First-principles data

formula & system & method & remark & barrier along the proposed path, relative to the adsorbed reactant [eV] \\
\hline
dissociation of adsorbed TiBr₄ into adsorbed TiBr₃ and Br on the Si-terminated C54-TiSi₂(111) surface precovered with 3.7 N(CH₃)₂/nm² & supercell area of 1.36 nm² & RPBE//rev-vdW-DF2 & an adsorbed state may be short-lived; the surface itself rearranges; the layer rearranges into a higher form than its reference, and a lower one may exist; the barrier may be far too high, as the top wasn't joined to the reactant; no saddle, as the path falls straight to the products & 2.74 \\